{"compound": "Pd5Sr", "space_group": "P6/mmm, hexagonal", "method": "RPBE + Boltzmann transport", "remark": "the same calculation in r2SCAN missed its lab check", "EMFP at 295 K, ∥ a (ρλ product / phonon-limited resistivity) [nm]": 5.59, "λc at 295 K, electron mean free path from (ρλ)_c/ρph,c [nm]": 4.07, "current-weighted average electronic mean free path in the a direction at 295 K [nm]": 6.87, "λe along c (current-weighted, T = 295 K) [nm]": 4.70}
{"compound": "bare Ru(0001)", "system": "H2 adsorbed on a full inhibitor layer of trimethoxy(propyl)silane (bound by Si(nPr)(OMe)3 → SiC6H15O3* + ½ H2; 1.9 per nm²), 1.57 nm² cell, gas at 10 Pa", "method": "transition-state theory on rev-vdW-DF2//r²SCAN+rVV10", "remark": "r2SCAN+rVV10 missed its lab check on layers' densities and losses; the adsorbed molecule has a nearly broken bond; the reference surface relaxed to a lower form", "log₁₀ of the equilibrium fractional surface coverage of the undissociated molecule at 250 °C, reactions excluded": -8.2}
{"compound": "amorphous Si3N4 with 4.3 NH2 and 4.3 NH per nm²", "system": "reaction RuO4 → RuO4* (in which the surface's Si-N bond parts) at a full inhibitor layer of benzenethiol (bound by PhSH + NH2* → C6H5S* + NH3; 3.4 per nm²), 1.16 nm² cell, gas at 10 Pa", "method": "transition-state theory on r²SCAN+rVV10", "remark": "not checked against measurements; from a constrained structure, not a true saddle; its edge-sharing tetrahedra may be unusually reactive; one patch of a glass that a learned potential made; the slab has a lower form; with estimated vibrations", "log10 of the frequency factor for reaction of the adsorbed molecule in s⁻¹ at 250 °C": 12.3, "log10(k/s⁻¹) from the adsorbed state at 250 °C": -15.7}
{"compound": "an O vacancy with 2 N in place of 2 O beside it near the interface of amorphous Al2O3 on amorphous InGaZnO4", "system": "0.2 Å into the amorphous InGaZnO4 from interface 1", "method": "HSE06 hybrid DFT", "remark": "one site in one model; a metastable level; this method missed its lab check", "ε(+1/0) − E_VBM, a-InGaZnO4 [eV]": 1.83}
{"compound": "N at the Σ11 (113)[1-10] symmetric tilt grain boundary in fcc Ir", "system": "interstitial solute, 2.72×10¹⁴ atoms/cm²", "method": "PBEsol+SOC + Landauer transport", "remark": "the same calculation in r2SCAN missed its lab check on pure metals' clean boundaries; may not be converged", "excess specific resistance relative to the clean boundary [fΩ m²]": 0.068, "resistance–area product (RA) [fΩ m²]": 0.396, "⟨R⟩, average electron reflection probability [%]": 43.4, "ballistic Landauer conductance per unit area [×10¹⁵ S/m²]": 1.096}
{"compound": "F-for-O substitution in amorphous In-Zn oxide with 1 In to every 5 Zn", "system": "averaged over sites", "method": "r2SCAN meta-GGA", "remark": "a learned potential made the glass; not checked against measurements; the sites that gave a value needn't be typical", "reaction energy ΔE for V_O (charge 0) + ½F2 → filled site (charge +1) with EF at the conduction band minimum (negative if favourable) [eV]": -5.04, "reaction energy ΔE for V_O (charge +2) + ½F2 → filled site (charge +1) with EF at the conduction band minimum (negative if favourable) [eV]": -4.23}
{"compound": "gas-phase dissociation Si(O)HMe⁻ → Si(O)Me⁻ + H", "method": "ωB97M-V//ωB97X-D3(BJ)", "remark": "not checked against measurements", "fragmentation energy at 0 K [eV]": 2.10}
{"compound": "gas-phase dissociative electron attachment e⁻ + Ru(MeCp)(NH2) → Ru(MeCp) + NH2⁻", "method": "ωB97M-V//ωB97X-D3(BJ)", "remark": "not checked against measurements", "thermodynamic threshold energy at 0 K [eV]": 3.27}
{"compound": "Si(100)-(2×1), with one H on each dimer atom", "system": "etch step H(g) → H (on its neighbour Ge), with the surface's Si-Ge parted (the first reaction of H• near the Si-Ge back bond of (*Ge)2(*SiH)SiH; Ge in place of two of the site's Si neighbours), 1.18 nm² cell", "method": "r²SCAN+rVV10", "remark": "not checked against measurements", "energy of reaction, separated reactants to product [eV]": -0.89}
{"compound": "tetragonal (P42/nmc) HfO2 co-doped with 6.25 at.% Lu and 6.25 at.% Ta (cation basis)", "system": "cell and ions relaxed to zero stress, single Hf28Lu2Ta2O64 SQS cell", "method": "DFT (PBEsol)", "remark": "not checked against measurements; the tetragonal cell is distorted, and is tetragonal only on average", "shortest pseudocubic lattice parameter [angstrom]": 5.059, "pseudocubic lattice parameter bpc, with apc ≤ bpc ≤ cpc [angstrom]": 5.064, "longest edge of the pseudocubic cell [angstrom]": 5.175}
{"compound": "He–Zn pair (neutral atoms, isolated)", "system": "most stable electronic state found within the spin-unrestricted approach", "method": "scalar-relativistic Hartree-Fock", "remark": "unlike r2SCAN's", "difference between the numbers of majority- and minority-spin electrons at 0.6 Å": 2, "difference between the numbers of majority- and minority-spin electrons at 0.7 Å": 2}
{"compound": "bare (100) surface of MgO", "system": "etch step HF(g) → F (on 1 Mg) + H (on 1 O) (HF splitting its H-F bond, starting over Mg and O), 1.41 nm² surface cell", "method": "rev-vdW-DF2//r²SCAN+rVV10", "remark": "not checked against measurements", "relative energy of the product (separated reactants = 0) [eV]": -1.00}
{"compound": "alpha-cristobalite SiO2(101) with 4.9 surface Si-H sites/nm²", "system": "reaction HfCl4 → HfCl3* + Cl* (opening one of the surface's Si-O bonds), 1.63 nm² supercell", "method": "HSE06-D3(BJ)//r²SCAN+rVV10", "remark": "r2SCAN+rVV10 missed its lab check on barriers", "activation barrier relative to the adsorbed state [eV]": 1.42, "ΔE‡ relative to the separated reactants [eV]": 0.87}
{"compound": "Rh2YSi", "space_group": "P6_3/mmc, hexagonal", "system": "cell and coordinates from the r²SCAN meta-GGA", "method": "r2SCAN meta-GGA", "areal ballistic conductance for transport normal to the (0001) plane [×10¹⁵ S/m²]": 0.477, "areal ballistic conductance for transport normal to the (10-10) plane [×10¹⁵ S/m²]": 0.163, "areal ballistic conductance for transport normal to the (11-20) plane [×10¹⁵ S/m²]": 0.164, "areal ballistic conductance for transport normal to the (10-11) plane [×10¹⁵ S/m²]": 0.218}
{"compound": "gaseous RhF2Cl⁻", "system": "anion of: chlorodifluororhodium", "method": "ωB97M-V//ωB97X-D3(BJ)", "remark": "a ground state's spin is unsure", "ground state multiplicity M": 2}
{"compound": "InGaZnO4 in the amorphous phase", "system": "O atom (neighbours Ga at 1.78 Å (which has 4 O), In at 2.07 Å (6 O), In at 2.36 Å (6 O); 2.98 Å from the defect) at an O vacancy holding two H (charge 0; as two H on metals; the missing O was bonded to 2 In and 1 Zn; nearest metals In at 2.0 Å, In at 2.4 Å, Zn at 3.2 Å, Ga at 3.3 Å and Ga at 3.6 Å)", "method": "HSE06 ΔSCF on r²SCAN geometries", "remark": "not checked against measurements; a learned potential made the glass", "O 1s core-level binding energy shift relative to the O average in the defect-free film [eV]": -0.44}